Computed values

Compound	Space group	Functional	Compression modulus [GPa]
PdHf₃Sb₇	P2₁/m, monoclinic	r²SCAN	96
Cu₃AgO₄	Cmmm, orthorhombic	r²SCAN	149
Ca2YAu2O4Cl	P-3m1	r²SCAN	84
Ba₃Si₆O₁₂N₂	P3̄, trigonal	r²SCAN	78